Calculated properties

According to HSE06, KLa2RuO6 (space group C2/m, monoclinic) (remark: not the ground state; without LO-TO splitting) has a highest optical phonon frequency at Γ of 707 1/cm. According to HSEsol, NbMoVCrC2 (space group P4mm, tetragonal) has a compression modulus of 303 GPa. According to PBEsol+D3, SbS2 (space group P21, monoclinic) has a calculated band gap Eg of 0.93 eV. According to HSE06, Sc2NbZn (space group P4/mmm) (-2.4% biaxial strain in the (100) plane) has a calculated band gap Eg of 0.00 eV. According to r2SCAN0, Cu2HgSnTe4 (space group I-42m, tetragonal) has a calculated band gap Eg of 1.27 eV. According to r2SCAN+rVV10, Sn2PtS5Se (space group P3m1) (remark: without LO-TO splitting) has a highest optical phonon frequency at Γ of 358 1/cm. According to r2SCAN, BaIrZn3 (space group I4mm, tetragonal) has a V/N of 21.8 A^3/atom. At the HISS level, TiAl5Mo3Ni3 (space group Cmm2) shows a DOS near EF (about ±0.4 eV) of 0.382 states/eV per atom. According to PBEsol, Sr2In2O5 (space group P4/mmm, tetragonal) (remark: doubtful: the gap is so narrow that the bands may be inverted) has a hole effective mass mh* harmonically averaged over directions of 0.814 m₀. At the r2SCAN level, MAX-phase Mo2GaC (under uniaxial strain of -1% in the [1-100] direction) shows a V/N of 13.2 A^3/atom. According to HSE06, ScHf5 (space group P-62m, hexagonal) has a DOS near EF (about ±0.2 eV) of 0.486 states/eV per atom. At the r2SCAN level, ZrMoN (space group P4/nmm) (+1% uniaxial strain along [110], other dimensions held) shows an intrinsic resistivity at 300 K of 20.2 micro-ohm cm. According to HSE03, Ti5Pd (space group Cmmm, orthorhombic) has a calculated band gap Eg of 0.00 eV. At the CAM-B3LYP level, Ca2Cd3Se4Te (space group Cm, monoclinic) (under uniaxial strain of +2.25% in the [100] direction) shows a calculated band gap Eg of 3.66 eV. At the SevenNet-l3i5 (machine-learned potential) level, VFeCoGe (space group F-43m, cubic) (lattice parameters set to VFeCoSi values) shows a min. optical phonon freq. at Γ (imag. as negative) of 83.82 1/cm. According to PBEsol, ZnSnSb2 (space group I-42d) (+1.2% biaxial strain in the (001) plane) has a min. optical phonon freq. at Γ (imag. as negative) of 43.72 1/cm. At the PBEsol level, Ag2HgBr2I2 (space group P1, triclinic) (under biaxial strain of +1.5% in the (010) plane, other dimensions fixed) shows a calculated band gap Eg of 1.10 eV. According to SevenNet-0 (machine-learned potential), Sr3AlPO3 (space group P63/mmc) has a compression modulus of 40 GPa. At the r2SCAN+D3(BJ)-ATM level, ordered K0.75Rb0.25F2 (space group Immm, orthorhombic) (remark: doubtful: the average over energy may be far from the value at the Fermi level itself, and can even change the other way) shows a DOS near EF (about ±0.4 eV) of 0.881 states/eV per atom. According to HSE06, MgZn4Te4Se (space group I-4, tetragonal) has a calculated band gap Eg of 2.36 eV. According to LDA, B6P2AsSb3 (space group P3m1) (remark: doubtful: the gap is so narrow that the bands may be crossed or inverted) has a calculated band gap Eg of 0.02 eV. According to r2SCAN, SrAl2S4 (space group I422, tetragonal) (+1.6% biaxial strain parallel to (110)) (remark: without LO-TO splitting) has a highest optical phonon frequency at Γ of 506 1/cm. At the MS1 level, zinc-blende BeTe shows a ΔEf of -0.47 eV/atom. According to r2SCAN, GeSe2 (space group I4/mcm, tetragonal) (remark: doubtful: differences from other cells or methods may come from unequal k-meshes, smearings or other settings) has a min. optical phonon freq. at Γ (imag. as negative) of -107.7 1/cm.